First-principles data

With r2SCAN+rVV10//rev-vdW-DF2, we obtain for the decomposition of the AlH adsorbate to Al and H adatoms on molybdenum (110) (remark: the same calculation in rev-vdW-DF2 missed its lab check) an activation energy from the adsorbed reactant of 0.17 eV.